First-principles data

We ran PBEsol ΔSCF on r2SCAN+rVV10 geometries on an O atom (bonded to Ru, and to Ga of the surface) of intact adsorbed RuO4 on bare amorphous InGaZnO4 (coverage 0.86 per nm²) (remark: not checked against measurements; one small patch, and a learned potential made the glass; less sure, as electrons probably drifted into a level that the hole pulls down) and found that its O 1s core-level shift (CLS) from the line of O bound to Ru in gas-phase RuO₄ is -2.96 eV.